## FeAl3Si2 (100) (Pbcn)/SrIn2O4 (100) (Pnma) interface
r2SCAN+rVV10 results
minimum interfacial distance: 1.70 Å
interface dipole (ID): 0.83 eV

## WSi2 (001) (I4/mmm)/Sc2S3 (001) (Fddd) interface
r2SCAN+rVV10 results
minimum interfacial distance: 2.26 Å
interface dipole (ID): 0.25 eV